{"compound": "In2Cu9Ge", "space_group": "#123", "system": "-1% (110) biaxial strain", "method": "PET-OMAD-S (machine-learned potential)", "volume [Å³ per atom]": 13}
{"compound": "KRuF2Cl2", "space_group": "P4/mmm", "method": "MACE-MPA-0 (machine-learned potential)", "bulk modulus [GPa]": 49}
{"compound": "PbGe2Si5", "space_group": "#25", "method": "PET-OMAD-S (machine-learned potential)", "volume [Å³ per atom]": 23}
{"compound": "GaCoLuO4", "space_group": "#8", "system": "under an applied pressure of 12 GPa", "method": "HSE06", "net magnetic moment [μB per atom]": 0.0}
{"compound": "CsRbSnI6", "space_group": "I-4m2", "method": "vdW-DF2", "theoretical band gap [eV]": 0.0}
{"compound": "Al5Zn3Sr2", "space_group": "#115", "method": "BEEF-vdW", "volume [Å³ per atom]": 22}
{"compound": "Zr10CrW", "space_group": "P-1", "system": "+0.8% biaxial strain in the (001) plane", "method": "r2SCAN", "volume [Å³ per atom]": 22}
{"compound": "Pd5Ag2Cu2Sn3", "space_group": "Imm2", "system": "+1.2% uniaxial strain along [001]", "method": "HISS", "theoretical band gap [eV]": 0.0}
{"compound": "Bi2CdSrRb2", "space_group": "#115", "method": "HSE06", "density [g/cm³]": 5.284, "mean distance to the nearest neighbour [Å]": 3.455, "lattice constant a [Å]": 5.275, "lattice constant c [Å]": 8.912, "mean distance from the Bi site to its 4 nearest neighbours [Å]": 3.237}
{"compound": "Au3NiTi4", "space_group": "#123", "method": "MACE-MPA-0 (machine-learned potential)", "shear modulus (Hill average) [GPa]": 32.54, "Young's modulus (Hill average) [GPa]": 90.16, "elastic constant C11 [GPa]": 147.0, "elastic constant C12 [GPa]": 109.3, "elastic constant C13 [GPa]": 130.9, "elastic constant C33 [GPa]": 173.3}
{"compound": "ZnSr2H6", "space_group": "#164", "method": "PBEsol", "mean electron effective mass [electron masses]": 0.35}
{"compound": "Cu4AuRh", "space_group": "#47", "method": "r2SCAN", "volume [Å³ per atom]": 13}
{"compound": "Mo3VS8", "space_group": "Cmcm", "method": "PBEsol", "remark": "doubtful: it includes the strain energy of another functional's geometry", "energy relative to the Pmm2 order [meV/atom]": 2.311}
{"compound": "RbSO4F", "space_group": "#2", "method": "PBEsol+D3", "remark": "doubtful: it includes the strain energy of another functional's geometry", "formation energy [eV per atom]": -1.5}
{"compound": "Ga4AlN2As3", "space_group": "Imm2", "method": "PET-MAD-S 1.6 (machine-learned potential)", "shear modulus (Hill average) [GPa]": 57.91, "Young's modulus (Hill average) [GPa]": 146.0, "Poisson's ratio (Hill average)": 0.261, "Vickers hardness (empirical estimate) [GPa]": 8.744, "longitudinal speed of sound in a polycrystal [km/s]": 5.774, "transverse speed of sound in a polycrystal [km/s]": 3.285}
{"compound": "Hg4STe3", "space_group": "P-43m", "method": "r2SCAN", "lattice constant a [Å]": 6.421, "density [g/cm³]": 7.634, "mean distance to the nearest neighbour [Å]": 2.706}
{"compound": "ZrBa2GeO6", "space_group": "#123", "method": "PBEsol", "hole mass (harmonic mean over directions) [m_e]": 1.384, "median energy of the optical transitions [eV]": 8.585}
{"compound": "NbW3Se6Te2", "space_group": "P-6m2", "system": "-0.8% uniaxial strain along [1-100]", "method": "HSE06+D3(BJ)", "density of states within about 0.4 eV of the Fermi level [states/eV per atom]": 0.199}
{"compound": "Zr6Ge2N", "space_group": "#162", "system": "+2% (11-20) biaxial strain", "method": "r2SCAN", "density of states within about 0.2 eV of the Fermi level [states/eV per atom]": 0.789, "energy relative to the unstrained cell [meV/atom]": 7.040, "mean in-plane stress, positive in tension [GPa]": 2.834}
{"compound": "SiP2O6F2", "space_group": "P-3", "system": "+1.5% biaxial strain in the (0001) plane", "method": "HSE06+D3", "mean electron effective mass [electron masses]": 0.54}
{"compound": "Co3CuInBi", "space_group": "P3m1", "method": "r2SCAN", "remark": "doubtful: it includes the strain energy of another functional's geometry", "formation energy [eV per atom]": 0.4}
{"compound": "SnV2", "space_group": "#63", "method": "r2SCAN+D3(BJ)-ATM", "remark": "doubtful: the cells may differ in a second way, such as a distortion that only some of them made, so their differences needn't come from the stated change", "formation energy [eV per atom]": 0.0}
{"compound": "divanadium phosphide", "space_group": "#140", "method": "LAK", "density of states within about 0.2 eV of the Fermi level [states/eV per atom]": 0.804}
{"compound": "Pd2P", "space_group": "#36", "method": "optB88-vdW", "theoretical band gap [eV]": 0.0}
{"compound": "SnZrPb2O6", "space_group": "#99", "system": "using the Pb2ZrTiO6 cell parameters", "method": "PBEsol", "lowest optical phonon at the zone centre (negative if imaginary) [cm⁻¹]": -50.39, "mean electronic relative permittivity": 6.128, "long-wavelength refractive index (mean over directions)": 2.475, "birefringence (extraordinary less ordinary index)": -0.089}
{"compound": "B3P2As", "space_group": "#156", "method": "LDA (VWN)", "theoretical band gap [eV]": 1.0}
{"compound": "BiPd6Sc", "space_group": "#123", "method": "SevenNet-l3i5 (machine-learned potential)", "volume [Å³ per atom]": 17}
{"compound": "InRu2Ta", "space_group": "#225", "system": "[110]–[001] shear strain: +2.25%", "method": "r2SCAN", "energy relative to the unstrained cell [meV/atom]": 3.279, "shear stress [GPa]": 2.923}
{"compound": "Ni4ZrMg2Ge", "space_group": "#123", "method": "PBEsol", "formation energy [eV per atom]": -0.3}
{"compound": "CaGe2O5", "space_group": "#2", "system": "-0.75% (001) biaxial strain", "method": "r2SCAN", "energy relative to the unstrained cell [meV/atom]": 1.306, "mean in-plane stress, positive in tension [GPa]": -2.093}
{"compound": "Ga5FeU", "space_group": "#123", "method": "HSE06", "largest spin moment on one atom [μB]": 2.055}
{"compound": "Pt2FeTi", "space_group": "#139", "method": "HSE06", "transverse speed of sound in a polycrystal [km/s]": 2.739, "elastic Debye temperature [K]": 372.2}